Calculated properties

PET-MAD-S 1.6 (machine-learned potential) gives C2Zr3 [C2/m, no. 12] a bulk modulus B of 135 GPa.
PET-OMat-S (machine-learned potential) predicts that AlCuNi [Cmcm, no. 63] has a bulk modulus B of 150 GPa.
PET-OMat-S (machine-learned potential) gives ordered Hg0.4Zn0.6S0.6Te0.4 [Cm, no. 8] a bulk modulus B of 49 GPa.
DFT-PBEsol gives CaLuOP [R-3m, no. 166] a bulk modulus B of 61 GPa.
HISS gives Nb4Ru [R-3m, no. 166] a bulk modulus B of 224 GPa.
MACE-MPA-0+D3(BJ) (machine-learned potential) gives LiInS2 [R-3m] a bulk modulus B of 66 GPa.
SevenNet-0+D3(BJ) (machine-learned potential) gives CaO3Zr [R3c, no. 161] a bulk modulus B of 146 GPa. As measured, CaO3Zr (GdFeO3-type perovskite, Pnma) has a bulk modulus of 154 GPa (isothermal, from high-pressure compression).
EAM (force field) gives NiTa3 [P4/mmm, no. 123] a bulk modulus B of 156 GPa.
DFT-PBEsol gives Al2C4Ti5V [P-3m1, no. 164] a bulk modulus B of 172 GPa.
PET-OMat-S (machine-learned potential) gives Ni2PtW [I-4m2, no. 119] a bulk modulus B of 252 GPa.
PET-OMAD-S (machine-learned potential) gives Ca3InPd4 [Im-3m, no. 229] a bulk modulus B of 75 GPa.
PET-OMAD-S (machine-learned potential) gives ordered Cd0.75Hg0.25Te [P-4m2, no. 115] a bulk modulus B of 40 GPa.
DFT-PBEsol gives AlNaO6Pb2 [R3, no. 146] a bulk modulus B of 113 GPa.
DFT-PBEsol gives ordered In0.5Al0.5As0.25Sb0.75 [R3m, no. 160] a bulk modulus B of 51 GPa.
DFT-PBEsol gives AuMg2Sc [F-43m, no. 216] a bulk modulus B of 74 GPa.
PET-MAD-S 1.6 (machine-learned potential) predicts that Mo4TaW [Cmmm, no. 65] has a bulk modulus B of 195 GPa.
DFT-HSE06 gives ordered Cd0.5Hg0.5S0.5Te0.5 [Pmm2, no. 25] a bulk modulus B of 48 GPa.
DFT-PBEsol gives ordered BeZnTe0.5S1.5 [Cm, no. 8] a bulk modulus B of 76 GPa.
PET-OMat-S (machine-learned potential) predicts that AgCuHgSe4Si [I-4, no. 82] has a bulk modulus B of 52 GPa.
PET-OMAD-S (machine-learned potential) predicts that AlMg4Zn [I422, no. 97] has a bulk modulus B of 46 GPa.
DFT-HSE06 predicts that AuHfLi2 [F-43m, no. 216] has a bulk modulus B of 81 GPa.
PET-OMAD-S (machine-learned potential) predicts that LiInSnTe3Se [P1] has a bulk modulus B of 21 GPa.
DFT-HSE06 gives BaCaZn [P4/nmm, no. 129] a bulk modulus B of 17 GPa.
DFT-PBEsol gives CuHf2Pd [Fm-3m, no. 225] a bulk modulus B of 154 GPa.
DFT-PBEsol gives NScTi [P-6m2, no. 187] a bulk modulus B of 133 GPa.
AFQMC gives rock-salt BN a bulk modulus B of 414 GPa. Experiment gives BN (zincblende, F-43m) a bulk modulus of 382 GPa (angle-dispersive XRD).
DFT-PBEsol gives MoPtRh [I4mm, no. 107] a bulk modulus B of 285 GPa.
GFN1-xTB (tight binding) predicts that GeSi7C8 [F-43m] has a bulk modulus B of 200 GPa.
DFT-PBEsol gives Cd2HgSTe2 [C2, no. 5] a bulk modulus B of 42 GPa.
DFT-PBEsol gives NbO4Y [Cmmm, no. 65] a bulk modulus B of 182 GPa.
Stillinger-Weber (force field) predicts that ordered Hg0.2Zn0.8Te [R3m, no. 160] has a bulk modulus B of 50 GPa.
rVV10 predicts that AlH2I5 [P1, no. 1] has a bulk modulus B of 10 GPa.